Computed values

Compound & Symmetry & System & measured & Method & Remark & Result \\
\hline
ZrWNb2 & Fm-3m & - & - & DFT (r2SCAN) & - & electrons' mean free path at 300 K 1.928 nm \\
tetragonal ordered CaSe$_{0.8}$Te$_{0.2}$ & I4/m & - & - & PET-OMat-S+D3(BJ) (machine-learned potential) & - & lowest optical phonon at the zone centre (negative if imaginary) 73.95 cm⁻¹; mean lattice thermal conductivity at 300 K 7.963 W/(m K); lattice thermal conductivity across the c axis at 300 K 7.206 W/(m K); lattice thermal conductivity along the c axis at 300 K 9.479 W/(m K); mean lattice thermal conductivity at 300 K with a single isotope of each element 8.333 W/(m K) \\
monoclinic Sn$_7$S$_2$Se$_2$Te$_3$ & C2/m & - & - & MACE-MPA-0 (machine-learned potential) & - & formation energy -0.36 eV/atom \\
hexagonal LaZrCu$_2$Ga$_2$ & P$\bar{6}$m2 & - & - & DFT (r2SCAN) & doubtful: two programs disagree under PBEsol & Drude plasma energy (along c) 2.009 eV \\
hexagonal diamond tin & - & (0001) plane strained biaxially by -1% & unstrained Sn (β-Sn, I41/amd): highest zone-centre phonon 132.5 cm⁻¹ (Γ5 mode, neutron scattering) & DFT-PBEsol & without LO-TO splitting & highest zone-center phonon frequency 194 cm-1 \\
orthorhombic TiIrRhPt & Pmmm & - & - & DFT (r2SCAN) & - & lattice constant a 3.809 Å; lattice constant b 3.863 Å; lattice constant c 3.901 Å; density 15.56 g/cm³; mean distance to the nearest neighbour 2.713 Å; shortest distance from Pt to its first shell of neighbours 2.713 Å \\
Y3CuO6 & P2/m & - & - & DFT (r2SCAN) & - & volume 12.6 Å³/atom \\
orthorhombic YLaCu & Cmcm & - & - & DFT (r2SCAN) & without LO-TO splitting & highest zone-center phonon frequency 139 cm-1 \\